Simulation summary

1. tetragonal BaSm2PtO5 (P4/mbm), substitutional vanadium on the Pt site: r²SCAN with HSE06 band edges (remark: further charges may be stable) unpaired electrons (charge -3) 2